{"formula": "Y5SbBi4", "sg": "Immm", "xc": "SevenNet-l3i5 (machine-learned potential)", "bulk modulus K [GPa]": 55}
{"formula": "ZnHg3SSe2Te", "sg": "Pmm2", "xc": "Stillinger-Weber (force field)", "bulk modulus K [GPa]": 59}
{"formula": "Cs3RbN6Cl2", "sg": "P4, No. 75", "xc": "PBEsol", "bulk modulus K [GPa]": 17}
{"formula": "Mg2ZnBi2", "sg": "P3m1", "xc": "PET-MAD-S 1.6 (machine-learned potential)", "bulk modulus K [GPa]": 45}
{"formula": "Zr4GaSi", "sg": "I422, No. 97", "xc": "HSE06", "bulk modulus K [GPa]": 122}
{"formula": "antiperovskite Ti3InC", "sg": "Pm-3m", "xc": "PET-OMAD-S (machine-learned potential)", "bulk modulus K [GPa]": 147}
{"formula": "MgZrCuAg", "sg": "F-43m, No. 216", "xc": "SevenNet-0 (machine-learned potential)", "bulk modulus K [GPa]": 89}
{"formula": "Cs2LiGaCl6", "sg": "P-3m1, No. 164", "xc": "PET-OMat-S (machine-learned potential)", "bulk modulus K [GPa]": 11}
{"formula": "LaTeO", "sg": "I4/mmm, No. 139", "xc": "PBEsol", "bulk modulus K [GPa]": 68}
{"formula": "Al5AsSb4", "sg": "I-4m2, No. 119", "xc": "PET-MAD-S 1.6 (machine-learned potential)", "bulk modulus K [GPa]": 54}
{"formula": "Sc7In", "sg": "Fm-3m, No. 225", "xc": "PBEsol", "bulk modulus K [GPa]": 60}
{"formula": "CaNb2Ru3", "sg": "P4/mmm, No. 123", "xc": "PBEsol", "bulk modulus K [GPa]": 146}